SrRhGa3 [I4mm], (100) surface, 13.0 Å film by r2SCAN (remark: doubtful: the cell's symmetry or starting geometry may have kept it from a lower structure) -> WF 3.55 eV